Calculated properties

Calculations on Mg2PdGa3 (Pmm2) with DFT (PBEsol) yield an energy of formation of -0.36 eV per atom.

Calculations on Ta3Co4Rh (#65) with HSE06 hybrid DFT yield an energy of formation of 0.04 eV per atom.

Calculations on ZrPtS4 (Cm) with r2SCAN+D3(BJ) yield an energy of formation of -0.91 eV per atom.

Calculations on VAl (Cm) with HSE06 hybrid DFT (remark: doubtful: it includes the strain energy of another functional's geometry) yield an energy of formation of -0.26 eV per atom.

With r2SCAN meta-GGA, we obtain for Mg2HgO3 (#166) an energy of formation of -2.09 eV per atom.

With r2SCAN meta-GGA, we obtain for InBiS2 (#166) an energy of formation of -0.42 eV per atom.

Calculations on Mg6ZnO7 (#139) with DFT (PBEsol) yield an energy of formation of -2.62 eV per atom.

With DFT (PBEsol), we obtain for Mn3BiI3 (#6) (remark: not the ground state) an energy of formation of 0.05 eV per atom.

Calculations on VWTiRu (#216) with DFT (PBEsol) yield an energy of formation of -0.14 eV per atom.

Calculations on Hf4NiGa (I422) with r2SCAN meta-GGA yield an energy of formation of -0.35 eV per atom.

Calculations on RhCu5 (#65) with OFR2 yield an energy of formation of 0.02 eV per atom.

Calculations on Ga2Al2N3P (#156) with HSE06 hybrid DFT yield an energy of formation of -0.76 eV per atom.

With r2SCAN meta-GGA, we obtain for YAgSeS (P3m1) (1 + 1 superlattice) an energy of formation of -1.49 eV per atom.

With HSE06 hybrid DFT, we obtain for RhPt2Zn (P4/mmm) an energy of formation of -0.37 eV per atom.

With AM05, we obtain for La2CuAuZn4Sn2 (#38) (remark: doubtful: it includes the strain energy of another functional's geometry) an energy of formation of -0.46 eV per atom.

With DFT (PBEsol), we obtain for Na2HgTe2 (#139) an energy of formation of -0.53 eV per atom.

With PET-OMat-S+D3(BJ) (machine-learned potential), we obtain for ordered In0.75Ga0.25Te0.5S0.5 (#8) an energy of formation of -0.42 eV per atom.

Calculations on Zr5ScC3 (#8) with DFT (PBEsol) yield an energy of formation of -0.67 eV per atom.

With DFT-LDA, we obtain for Hf3S (#167) (remark: doubtful: it includes the strain energy of another functional's geometry) an energy of formation of -0.73 eV per atom.

With DFT-LDA, we obtain for YAgSn2S4 (#10) an energy of formation of -0.91 eV per atom.

Calculations on AlN (Fm-3m) with LAK (remark: doubtful: it includes the strain energy of another functional's geometry) yield an energy of formation of -1.40 eV per atom. Experimentally, AlN (hexagonal, P63mc) has a formation enthalpy of -318 kJ/mol (298 K).

With PET-MAD-S 1.6 (machine-learned potential), we obtain for ZrPdCuSn (#216) an energy of formation of -0.51 eV per atom.

Calculations on KLu2FeSe6 (R-3) with r2SCAN meta-GGA yield an energy of formation of -1.13 eV per atom.

Calculations on CoPdAs (#216) with RPA@r2SCAN yield an energy of formation of -0.12 eV per atom.